Calculated properties

formula & space group & system & functional & remark & result & experiment \\
\hline
rutile tin(IV) oxide & - & (Va$_{\mathrm{O}}$–Sb$_{\mathrm{Sn}}$) defect complex, in its lowest form at each charge & HSE06 & the pair may not be bound; not checked against measurements & lowest principal value of the defect elastic dipole, q = +3, Fermi energy at the valence-band maximum (expansion positive) -6.3 eV; intermediate principal value of the force dipole tensor (elastic dipole, positive for dilation of the crystal) in the +3 charge state, E$_{F}$ at the valence band top 4.4 eV; P$_{max}$(q = +3, E$_{F}$ = E$_{VBM}$), largest eigenvalue of the elastic dipole tensor (positive = expansion) 7.3 eV & - \\
adsorbate-free Mo (110) facet & - & O atom (bonded to C and Ti) of intact adsorbed Ti(OiPr)4, coverage 0.65 per nm² & r2SCAN on r2SCAN+rVV10 geometries & - & ground-state Bader charge of O -1.18 e & - \\
Ge (germanium) & - & point defect Cd$_{\mathrm{Ge}}$, in its lowest form at each charge & HSE06 & - & (0/-) thermodynamic transition level above the valence band edge 0.08 eV; pressure dependence of the (0/-1) level above E$_{V}$, d(E$_{T}$ − E$_{V}$)/dP 2 meV/GPa; pressure coefficient of the (0/-1) transition level relative to the conduction band, as depth below the CBM 49 meV/GPa & Ge (Fd-3m): defect level above the valence band = 0.05 eV (for Cd, acceptor) \\
HCl* dissociation to Cl* + H* on Cl-precovered (5.6 nm⁻²) Al-terminated RuAl(100) & - & 1.07 nm² cell & harmonic transition-state theory on rev-vdW-DF2 & this method missed its lab check on clean surfaces' barriers; the search may have missed a lower arrangement of the layer; any barrier to entering the layer is left out & log10 of the reactive sticking coefficient at 300 °C, neglecting site blocking by the layer 0.0 & - \\
added hydrogen atom in amorphous TaC & - & mean over cells, no tunneling & PBEsol + harmonic transition-state theory on rescaled r2SCAN geometries and vibrations & not checked against measurements; the glass itself settled at a site, which makes this unsure; for H in metallic glasses such barriers are mostly above the measured ones; a learned potential made the glass; may be off by several orders of magnitude & common logarithm of the diffusion coefficient D (m² s⁻¹) at 25 °C -30.1; common logarithm of the diffusion coefficient D (m² s⁻¹) at 100 °C -25.3; common logarithm of the diffusion coefficient D (m² s⁻¹) at 400 °C -16.8 & - \\
interstitial O atom in the vicinity of the a-ZrO$_{2}$/a-SiO$_{2}$ interface & - & 0.6 Å into the amorphous ZrO2 from interface 1, bonded to 2 O at charge +2, bonded to 2 Si + 1 Zr at charge -2 & HSE06 & one site in one model; includes a wider rearrangement of the stack; the defect moves or rebonds away from this site; not converged with the cell's size; an unsure charge correction; its depth differs with its charge; this method missed its lab check & U_eff (q = -1) -1.46 eV & - \\
Ti(NMe2)4 adsorbed on hydroxylated β-Ga2O3(010), with 5.8 terminal OH and 5.8 bridging OH per nm² & - & coverage 0.73 per nm², intact & RPBE-D3//r2SCAN+rVV10 & not checked against measurements; partly dissociated, with a bond stretched by over 18%; at best metastable, as a reacted form is lower in r2SCAN+rVV10 & adsorbate binding energy E$_{b}$ (more negative = stronger binding) -1.09 eV & - \\
Ti2AlC & P63/mmc & Ar trapped at a vacancy of C, Ar next to 6 Ti & r2SCAN & - & shortest argon-titanium distance 2.34 Å; off-center displacement of Ar from the vacancy at the nearest ideal C site 0.00 Å & - \\
amorphous In-Ga-O with In:Ga = 1:5 & - & O atom (bonded to 1 In and 2 Ga; 3.20 Å from the defect) at interstitial H (charge +1; as a hydroxyl; nearest metals Ga at 2.4 Å, Ga at 2.5 Å, Ga at 2.6 Å, In at 2.8 Å and Ga at 2.8 Å) & LAK on r2SCAN geometries & such values missed their lab check; a learned potential made the glass & ¹⁷O C_Q 4.75 MHz & - \\
unsupported 4-cation-layer (100) slab cleaved from ferroelectric o-ZrO$_{2}$ (Pca21) & - & polar axis c, with 2 H2O taken up on each face per 26 Å² cell & one-shot HSE06 on r2SCAN+rVV10 orbitals and geometries & the same calculation in r2SCAN+rVV10 missed its lab check; the bare film is only metastable & average adsorption energy E$_{ads}$ per H$_{2}$O molecule, referenced to the clean slab (negative if favourable) -1.416 eV & - \\
CCHCHC(O)CCHCHC* → CCHCHCCCHCHC* + O* on Pt(111) & - & - & optB88-vdW//rev-vdW-DF2 & not checked against measurements & reaction energy at infinite separation of the adsorbed species 0.18 eV & - \\
amorphous GeSe network & - & reaction Ge-Ge + NH3 → Ge-NH2 + H-Ge of one molecule with one Ge-Ge bond, at one 2.47 Å bond picked as typical, with the attacked Ge bonded to 2 Se and 2 Ge, and the leaving Ge to 2 Se and 2 Ge at angles of 91°, 102° and 151° to the bond & rev-vdW-DF2 on r2SCAN+rVV10 geometries & not checked against measurements; a learned potential made the glass & pre-reactive complex energy relative to the separated reactants (free molecule and empty glass) 0.00 eV & - \\
aqueous-phase reaction between S(O)$_{2}$(OH)(OOH) and GeH(SiH$_{3}$)$_{3}$ forming H$_{2}$SO$_{4}$ and GeH(SiH$_{3}$)$_{2}$(OSiH$_{3}$) & - & undissociated molecules at 1 mol/L in pure water, no explicit solvent & ωB97M-V/C-PCM//B3LYP-D4 & checked against only a few measurements & G(products) − G(reactants) at 25 °C -430.7 kJ/mol & - \\
bixbyite In2O3 & Ia-3 & Mo on In's site next to interstitial H, on the In site with 6 O neighbours at a mean 2.19 Å, net spin 1 μB at charge +3 and 2 μB at charge +2 & HISS & the pair isn't bound at some charges; such values missed their lab check & E$_{opt}$ (vertical), electron photoionization to the conduction band from charge +2 2.46 eV & - \\
aqueous conversion of [Y(SO4)2(H2O)6]⁻ (square antiprismatic, singlet, ligand bound by 2 sulfuryl O) to [Y(SO4)2(H2O)5]⁻ (capped octahedral, singlet, ligand bound by 2 sulfuryl O) & - & balanced by liquid water; ligand, in any protonation state: sulfate & ωB97M-V/SMD//B3LYP-D4 with 12 explicit outer waters and a learned potential's vibrations & not checked against measurements; unsure by about 10 kJ/mol & change in standard Gibbs free energy at 25 °C 21.0 kJ/mol & - \\
the gas-phase dissociative ionization e⁻ + CoCp(C2Me2) → CoCp + MeC≡CMe⁺ + 2 e⁻ & - & C2Me2: 2-butyne & B2GP-PLYP-D3(BJ)//ωB97X-D3(BJ) & not checked against measurements; a ground state's spin is unsure; spin-contaminated & thermochemical threshold E$_{th}$(0 K) 10.96 eV & - \\